Formula	Case	Method	Remark	Result
a-InGaO (In:Ga = 2:1)	O atom (bonded to 3 In and 1 Ga; 3.37 Å from the defect) at an O vacancy (charge +2; the missing O was bonded to 3 In; nearest metals In at 2.2 Å, In at 2.3 Å, In at 2.5 Å, In at 3.4 Å and In at 3.4 Å)	HSE06 on r²SCAN geometries	such values missed their lab check; a learned potential made the glass	¹⁷O quadrupolar coupling constant C_Q -3.73 MHz
reaction Ti(N(CH3)2)3(Cp)* → Ti(N(CH3)2)3* + (Cp)* on Si-terminated C54-TiSi2(111) precovered with 7.7 CH3 per nm²	slab cell with a surface area of 1.82 nm²	rev-vdW-DF2	this method missed its lab check on clean surfaces' barriers; the surface itself rearranges; only an estimate, as no saddle converged	E_a,app (from the gas-phase reactant) 1.52 eV
an O vacancy with added H near the interface of monoclinic HfO2(001) on amorphous SiO2	2.5 Å into the monoclinic HfO2 from interface 1	HSE06 hybrid DFT	one site in one model; a metastable level; a nearby site is lower; a lower state of another sort isn't counted; this method missed its lab check	Fermi level above the monoclinic HfO₂ VBM at which charge states +1 and 0 have equal formation energy 4.68 eV
m-HfO₂(001) between two TaN(001) contacts	Hf atom (bonded to 1 H at 1.97 Å and 5 O at 1.99 to 2.26 Å; bonded to the added H; 3.2 Å into the monoclinic HfO2(001) from the electrode's outer plane) at interstitial H (1.8 Å into the monoclinic HfO2(001) from the electrode's outer plane) in a stack	PBEsol ΔSCF on r²SCAN geometries	atoms' shifts narrowly missed their lab check; one small model of the interface; the stack has a lower, rebuilt form; without the defect, a final state screened by an electron from the metal, up to 1 eV under the poorly screened one; a final state screened by an electron from the metal, up to 1 eV under the poorly screened one; the frozen core made Hf's shifts 21% too large in test molecules	Hf 4f chemical shift relative to the same atom in the absence of the defect 0.13 eV; initial-state contribution to the Hf 4f core-level shift relative to the same atom without the defect 0.05 eV; final-state component of the Hf 4f CLS vs. the same atom in the defect-free cell 0.08 eV